Calculated properties

Task: estimate the LAK on r²SCAN geometries result for β-Ga₂O₃ (space group C2/m) doped with 6.3×10²⁰ cm⁻³ Nb substituting for 1.67% of the Ga (periodic array of neutral dopants, site beside 6 O, at the undoped r2SCAN lattice, site symmetry m, no spin-orbit coupling) (remark: the same calculation in HSE06 missed its lab check; dopant states pin the Fermi level, so the carrier count is an estimate).
Answer: Fermi level position with respect to the valence band edge (EF − Ev) 3.979 eV, energy upshift ΔE of the fundamental absorption edge 0.737 eV, optical effective mass of the conduction electrons 0.396 m0 and intraband plasma frequency 1.28 eV

Task: estimate the TASK on r²SCAN geometries result for BP (F-43m) with Se on 3.12% of the P sites (1.3×10²¹ cm⁻³) (periodic array of neutral dopants, at the undoped r2SCAN lattice, no spin-orbit coupling) (remark: the same calculation in HSE06 missed its lab check).
Answer: Fermi level position with respect to the valence band edge (EF − Ev) 1.771 eV, optical effective mass of the conduction electrons 0.401 m0 and intraband plasma frequency 2.15 eV